Calculated properties

Crystal	Symmetry	System	observed	Functional	Remark	Result
W	Im-3m	(311) surface, unreconstructed, vicinal to (211)	work function = 4.55 eV ((311) face, 300 K, thermionic electron beam method)	r²SCAN+rVV10 on rescaled PBEsol geometries	not checked against measurements	work function 4.18 eV
Cu	Fm-3m, No. 225	cleavage through a sheet of Ir on Cu sites in the (100) plane, Ir coverage 3.92 atoms nm⁻² or 1 per 4 primitive 1×1 cells, no net cell charge, cleavage through a 1.79 Å interlayer gap, Ir on the relaxed free surface after separation	-	DFT (r2SCAN)	-	work function (of the face with Ir) 5.02 eV
Co	P63/mmc, No. 194	(20-21) surface plane, non-reconstructed, misoriented from (10-11), terraces capped by a narrowly spaced plane pair, energetically preferred edge termination at the PBEsol level, its lowest-coordination site being Co with 8 nearest neighbors	Co (hcp, P63/mmc): work function = 5 eV	LDA on rescaled PBEsol geometries	not checked against measurements	work function 5.18 eV
Ge	Fd-3m, No. 227	(111) surface plane, relaxed 1×1 slab, 29.5 Å thick, cleaved across a 2.46 Å interlayer gap	Ge (diamond, Fd-3m): work function = 5 eV	DFT (r2SCAN)	-	work function 4.53 eV
two layers of pseudomorphic Mo on Ru(0001)	-	-	-	RPBE	the added element's arrangement is assumed	work function 4.79 eV
Rh	Fm-3m, No. 225	cleavage through a sheet of Cd on Rh sites in the (111) plane, Cd coverage 4.0 atoms nm⁻² or 1 per 4 primitive 1×1 cells, no net cell charge, cleavage through a 2.19 Å interlayer gap, Cd on the relaxed free surface after separation	-	DFT (r2SCAN)	r2SCAN probably overstates the clean faces' magnetism	work function (of the face with Cd) 4.81 eV